| Compound | Symmetry | System | Method | Remark | Result | experiment |
|---|---|---|---|---|---|---|
| lanthanum chromium oxide (La2CrO6) | I-42m | lattice parameters set to La2MoO6 values | GGA-PBEsol | doubtful | mean nearest-neighbour distance 2.000 angstrom; average distance from the Cr site to its 4 nearest neighbors 1.652 angstrom | - |
| Ta3MoS5Se3 | Cm | - | PBE+D3(BJ) | doubtful | mean density of states in a window of roughly ±0.4 eV centred on EF 0.545 states/eV per atom | - |
| Ag3Cu3Sn2 intermetallic | Pmm2 | - | r²SCAN | - | mean density of states in a window of roughly ±0.2 eV centred on EF 0.259 states/eV per atom | - |
| vanadium niobium tantalum oxide (VNb2TaO8) | P2/m | -2% strain applied along the [100] axis | GGA-PBE | - | uniaxial stress (+ tensile, − compressive) -2.537 GPa | - |
| hafnium titanium oxide (HfTi3O8) | Immm | under biaxial strain of +1.5% in the (001) plane | GGA-PBEsol | - | volume 11 Å^3/atom | - |
| Ta4WN4Cl4 | P3m1 | - | GGA-PBE | - | mean density of states in a window of roughly ±0.4 eV centred on EF 0.517 states/eV per atom | - |
| ZnInGaO4 | Imma | - | MACE-MPA-0 (machine-learned potential) | - | volume 12 Å^3/atom | - |
| potassium copper bismuth chloride (K2CuBiCl6) | Fm-3m | - | r²SCAN+D3(BJ) | - | hole effective mass (harmonic mean over directions) 0.514 m_0 | - |
| SnGeGaSb3Te8 | Pm | - | PBE+D3(BJ) | - | minimum distance from Sn to its nearest neighbors 3.002 angstrom; longest Sn–neighbour distance in the first coordination sphere 3.047 angstrom | - |
| CuZnO2 | R3m | - | LDA | doubtful: it includes the strain energy of another functional's geometry | E_form -1.2 eV atom⁻¹ | - |
| HfZr2TiO8 | I-4 | - | MACE-MPA-0 (machine-learned potential) | - | volume 11 Å^3/atom | - |
| Cu2AuAl intermetallic | Fm-3m | at 5 GPa | GGA-PBEsol | without LO-TO splitting | ω_max(Γ) 258 cm^-1 | - |
| Cd5Ge3H | I4/mcm | - | PET-OMAD-S (machine-learned potential) | without LO-TO splitting | ω_max(Γ) 517 cm^-1 | - |
| alpha-SnSe | Pnma | - | HSE06@PBE | doubtful: the k-points may have missed a band edge, or a crossing of bands | theoretical E_gap 1.2 eV | band gap = 0.9 eV (orthorhombic) |
| yttrium scandium indium nitride (YSc2InN4) | I-4m2 | under biaxial strain of +0.75% in the (001) plane | GGA-PBEsol | - | volume 12 Å^3/atom | - |
| Pb2SSe | - | freestanding sheet, lattice parameters set to Sn2SSe values | LAK | doubtful: the k-points may have missed a band edge, or a crossing of bands | ionization potential (IP) 4.2 eV | - |
| magnesium zinc telluride (MgZnTe2) | P-4m2 | under biaxial strain of +3% in the (001) plane | GW (G₀W₀@PBE) | - | theoretical minimum vertical band gap 2.314 eV | - |
| B1 lithium chloride | - | under biaxial strain of +1.5% in the (110) plane | r²SCAN | - | E(ε) − E(0) 1.770 meV atom⁻¹; direction-averaged in-plane stress σip (positive for tension) 1.103 GPa | - |
| tin lead silicide (Sn2Pb3Si3) | Pm | at 3 GPa | GGA-PBE | - | a-axis lattice constant 7.407 angstrom; unit-cell edge length b 3.878 angstrom; c-axis length 8.278 angstrom; mass density 6.588 g/cm^3; mean nearest-neighbour distance 2.547 angstrom; minimum distance from Pb to its nearest neighbors 2.669 angstrom | - |
| Ga2InAs2Sb | Cm | - | GGA-PBE | - | theoretical E_gap 0.0 eV | - |
| In2AlP2As | P3m1 | - | GFN1-xTB (tight binding) | - | volume 25 Å^3/atom | - |
| YNbAs2Cl2 | P-6m2 | - | PBE+D3(BJ) | - | mass density 5.279 g/cm^3; mean nearest-neighbour distance 2.748 angstrom; a-axis lattice constant 3.201 angstrom; c-axis length 14.27 angstrom; average distance from the Y site to its 12 nearest neighbors 3.078 angstrom | - |
| TiSnSi2O8 | P3 | at 4.5 GPa | HSEsol | - | theoretical E_gap 5.4 eV | - |
| vanadium ruthenium niobium oxide (VRu2NbO8) | Pm | - | GGA-PBEsol | - | electron spin polarization in an energy window around EF 26.78 %; maximum spin magnetic moment on a single atom 0.689 μB | - |
| LaY intermetallic | P3m1 | [1-100]–[11-20] shear strain: +1.5% | GGA-PBE | - | mean density of states in a window of roughly ±0.2 eV centred on EF 1.569 states/eV per atom; E(ε) − E(0) 0.427 meV atom⁻¹; stress in shear 0.274 GPa | - |
| titanium niobium oxide (TiNbO4) | P-4m2 | at 6 GPa | PW91 | - | net magnetization 0.1 μB per atom | - |
| Ag4CuNiSn2 intermetallic | P-4m2 | - | PET-OMat-S (machine-learned potential) | - | elastic constant C44 31.39 GPa | - |
| tungsten molybdenum sulfide (WMoS4) | P-6m2 | under biaxial strain of -1.2% in the (0001) plane | r²SCAN | - | electron effective mass m* 0.51 m_0 | - |
| Na2Mg2CSe | Pmm2 | on the lattice of Na2Mg2CTe | GGA-PBEsol | - | mean nearest-neighbour distance 2.521 angstrom; average distance from the Se site to its 3 nearest neighbors 2.727 angstrom | - |
| Sr3MnTa2O9 | P-3m1 | - | PBE+U | - | net magnetization 0.3 μB per atom | - |
| Ti6ZnSn intermetallic | P-6m2 | under biaxial strain of -0.5% in the (11-20) plane | GGA-PBEsol | - | E(ε) − E(0) 0.676 meV atom⁻¹; direction-averaged in-plane stress σip (positive for tension) -0.990 GPa | - |
| bismuth ruthenium iron oxide (Bi2RuFeO6) | R3 | [1-100]–[0001] shear strain: +6.75% | HSE03 | doubtful | net magnetization 0.4 μB per atom | - |